DFT results

| Compound | Symmetry | Case | Theory | Remark | Result |
|---|---|---|---|---|---|
| SiH3N(CH3)2(ads) → N(CH3)2(ads) + SiH3(ads) on NbSi2(10-12) (Si termination, Si precoverage 13.7 nm⁻²) | - | 1.53 nm² cell | rev-vdW-DF2 | the layer has a lower arrangement that the search missed; the surface itself rearranges | N-Si distance in the transition state (breaking bond) 2.08 Å; magnitude of the transition state's imaginary frequency (rigid slab) 154 cm-1; net Bader charge on the adsorbate in the transition state -0.34 e; zero-point correction to the forward barrier -0.04 eV |
| 2×1-reconstructed Si(001), otherwise H-terminated | - | reaction PCl3(g) → PCl2* + Cl* (dissociative adsorption) at neighbouring atoms of two dimers in one row (bare Si and bare Si), 2.36 nm² cell | rev-vdW-DF2//r2SCAN+rVV10 | r2SCAN+rVV10 missed its lab check on barriers | activation barrier (from the adsorbed state) 0.09 eV; transition-state energy (relative to the separated reactants) -1.16 eV; reverse barrier 2.09 eV |
| Ge(100)-(2×1) with one SH and one H on each dimer, all SH on the same side of the dimer row | - | etch step (*Ge)2(*GeH)Ge(SH) + H2O(g) + H2O(g) → (*Ge)(*GeH)Ge(OH)(SH) + *GeH + H2O(g) (H2O breaking the Ge-Ge back bond, with a second H2O as the proton's relay), at a site where one Ge atom starts bonded to S at 2.26, Ge at 2.45, Ge at 2.46, Ge at 2.50 Å, 1.28 nm² cell | rev-vdW-DF2//r2SCAN+rVV10 | not checked against measurements; a better way to the gas may need less | desorption energy of the gaseous product 0.49 eV |
| reaction Si3H8* → SiH3SiH2SiH2* + H* on Si-terminated CoSi2(111) precovered with 2.7 Me-amd per nm² | - | 1.49 nm² cell, Me-amd: N,N'-dimethylacetamidinate | r2SCAN+rVV10//rev-vdW-DF2 | the same calculation in rev-vdW-DF2 missed its lab check on clean surfaces' barriers; the layer has a lower arrangement that the search missed; the clean surface's cell may differ in width; the clean surface's value is doubtful | energy of the transition state less that on the clean surface, both relative to the gas 0.41 eV |
| TaCp(NH) adsorbed on N-terminated ε-TaN(10-11) | - | - | rev-vdW-DF2 | - | net Bader charge on the adsorbate -0.10 e; work function change on adsorption (one adsorbate per 1.12 nm²) -0.58 eV; highest harmonic wavenumber of the adsorbate 3244 cm-1 |
| the gas-phase protolysis WOCl4 + HN(CH3)2 → WO(N(CH3)2)Cl3 + HCl | - | - | ωB97M-V//ωB97X-D3(BJ) | - | Eckart tunneling factor at the highest transition state (100 °C) 1.3; Eckart tunneling factor at the highest transition state (200 °C) 1.2; Eckart tunneling factor at the highest transition state (300 °C) 1.1; Eckart tunneling factor at the highest transition state (400 °C) 1.1 |
| acetylacetone (enol) adsorbed on GaN(10-10), with one NH2 on each top Ga and one H on each top N | - | coverage 1.01 per nm², intact | HSE06-D3//r2SCAN+rVV10 | not checked against measurements; at best metastable, as a reacted form is lower in r2SCAN+rVV10 | adsorption energy (negative if bound) -0.58 eV |
| trigonal Ni2Al3 | P-3m1 | Ga-on-Ni substitution | r²SCAN | not checked against measurements | solution energy (against bulk Ga and bulk Ni) 1.52 eV |